VSn3S8 (Pmm2, no. 25)
functional: PBEsol
density of states within about 0.4 eV of the Fermi level: 0.372 states/eV per atom
spin polarisation near the Fermi level: 4.56 %
largest spin moment on one atom: 1.065 μB

Ni3Lu2Si5 (Ibam, no. 72)
functional: RPBE
density of states within about 0.4 eV of the Fermi level: 0.275 states/eV per atom

ordered CrSe0.5Te0.5 (Amm2, no. 38)
functional: r²SCAN
density of states within about 0.4 eV of the Fermi level: 0.565 states/eV per atom
largest spin moment on one atom: 3.640 μB

Ti3WO8 (P2/m, no. 10)
functional: PBEsol
remark: doubtful
density of states within about 0.4 eV of the Fermi level: 0.399 states/eV per atom

TaVN2 (P3m1)
functional: LDA
density of states within about 0.4 eV of the Fermi level: 0.571 states/eV per atom

Pb3Si5Ge8 (Pmm2)
functional: PBE
density of states within about 0.4 eV of the Fermi level: 0.143 states/eV per atom

CrMo2N3 (Cmc21, no. 36), (001)-plane biaxial strain: +2.4%
functional: r²SCAN
density of states within about 0.4 eV of the Fermi level: 0.637 states/eV per atom
energy relative to the unstrained cell: 18.57 meV/atom
mean in-plane stress, positive in tension: 12.62 GPa

Ni9Fe2Mn (P4/mmm, no. 123), (110)-plane biaxial strain: +1.5%
functional: PBEsol
density of states within about 0.4 eV of the Fermi level: 0.814 states/eV per atom
spin polarisation near the Fermi level: -37.31 %
largest spin moment on one atom: 3.151 μB
energy relative to the unstrained cell: 5.975 meV/atom
mean in-plane stress, positive in tension: 6.265 GPa

Sc3Y2BN6 (P3m1, no. 156)
functional: revPBE
density of states within about 0.4 eV of the Fermi level: 0.031 states/eV per atom

NiCoSi4 (P4/nmm, no. 129)
functional: PBE
density of states within about 0.4 eV of the Fermi level: 0.215 states/eV per atom

Mo3NbS7Se (Pm, no. 6), (001)-plane biaxial strain: +3%
functional: rev-vdW-DF2
density of states within about 0.4 eV of the Fermi level: 0.299 states/eV per atom
energy relative to the unstrained cell: 23.88 meV/atom
mean in-plane stress, positive in tension: 6.863 GPa

NaCaO2 (P4/mmm, no. 123)
functional: PBEsol
remark: doubtful
density of states within about 0.4 eV of the Fermi level: 1.064 states/eV per atom

IrCS4 (P21/c, no. 14), +1.5% strain applied along the [100] axis
functional: PBE
density of states within about 0.4 eV of the Fermi level: 0.138 states/eV per atom

ordered Zr0.5Ti0.5Nb2N3 (C2, no. 5), (001)-plane biaxial strain: -0.8%
functional: PBEsol
density of states within about 0.4 eV of the Fermi level: 0.397 states/eV per atom
energy relative to the unstrained cell: 2.128 meV/atom
mean in-plane stress, positive in tension: -3.907 GPa

Ni3Pt3GeSi5 (Pm, no. 6), sheared by +2.4% between the [010] and [001] axes
functional: vdW-DF-cx
remark: doubtful
density of states within about 0.4 eV of the Fermi level: 0.267 states/eV per atom

AlB3N4 (P-6m2)
functional: rev-vdW-DF2
density of states within about 0.4 eV of the Fermi level: 0.147 states/eV per atom

Ru6ZrSrSi4 (P6/mmm, no. 191)
functional: PBE
density of states within about 0.4 eV of the Fermi level: 0.840 states/eV per atom

Ta3RuO8 (R-3, no. 148)
functional: PBEsol
remark: doubtful: the average over energy may be far from the value at the Fermi level itself, and can even change the other way
density of states within about 0.4 eV of the Fermi level: 0.451 states/eV per atom

Fe (Fm-3m), no spin
functional: PBE
density of states within about 0.4 eV of the Fermi level: 1.727 states/eV per atom
energy relative to the ferromagnetic start: 10.33 meV per Fe atom

NbMo2TiS8 (P3m1, no. 156), -3% [1-100] uniaxial strain, lateral dimensions fixed
functional: LDA
density of states within about 0.4 eV of the Fermi level: 0.297 states/eV per atom

NiWZr (Imma, no. 74), non-spin-polarized
functional: PBE
density of states within about 0.4 eV of the Fermi level: 1.230 states/eV per atom
energy relative to the ferromagnetic start: 2.04 meV per Ni atom

InAu3Ge4 (P-3m1, no. 164)
functional: LAK
density of states within about 0.4 eV of the Fermi level: 0.379 states/eV per atom

W3Ti3C2N4 (P3m1, no. 156)
functional: revPBE
remark: doubtful
density of states within about 0.4 eV of the Fermi level: 0.409 states/eV per atom

TaSi3C4 (P3m1, no. 156), -0.8% strain applied along the [11-20] axis
functional: GFN1-xTB (tight binding)
density of states within about 0.4 eV of the Fermi level: 0.265 states/eV per atom

AlWTiC (P-6m2, no. 187), P-6m2-type order, 0% pairs of dissimilar atoms
functional: WC
density of states within about 0.4 eV of the Fermi level: 0.413 states/eV per atom

Bi2Pd3Se2 (C2/m, no. 12), (010)-plane biaxial strain: +1%
functional: PBE
density of states within about 0.4 eV of the Fermi level: 0.340 states/eV per atom
energy relative to the unstrained cell: 1.019 meV/atom
mean in-plane stress, positive in tension: 0.724 GPa

Al8C3Si3 (Cm), -1% biaxial strain in the (001) plane
functional: RPBE
density of states within about 0.4 eV of the Fermi level: 0.189 states/eV per atom

MnFe2Pt3Ni6 (Pmm2), +3.6% biaxial strain in the (100) plane
functional: PBEsol
density of states within about 0.4 eV of the Fermi level: 0.815 states/eV per atom
spin polarisation near the Fermi level: -37.16 %
largest spin moment on one atom: 3.432 μB
energy relative to the unstrained cell: 23.46 meV/atom
mean in-plane stress, positive in tension: 8.200 GPa

orthorhombic Ni2Ge, (100)-plane biaxial strain: -1%
functional: PBEsol+SOC
density of states within about 0.4 eV of the Fermi level: 0.472 states/eV per atom

ordered NbMo0.5W0.5Fe4 (P3m1, no. 156)
functional: PBEsol
remark: doubtful
density of states within about 0.4 eV of the Fermi level: 1.249 states/eV per atom
spin polarisation near the Fermi level: 5.89 %
largest spin moment on one atom: 0.997 μB

B6Al2P7As (P3m1, no. 156)
functional: PBEsol
density of states within about 0.4 eV of the Fermi level: 0.221 states/eV per atom

La3FeAl2O9 (P4/mmm), +2% biaxial strain in the (110) plane
functional: PBEsol
density of states within about 0.4 eV of the Fermi level: 0.184 states/eV per atom
spin polarisation near the Fermi level: -54.90 %
energy relative to the unstrained cell: 10.49 meV/atom
mean in-plane stress, positive in tension: 7.854 GPa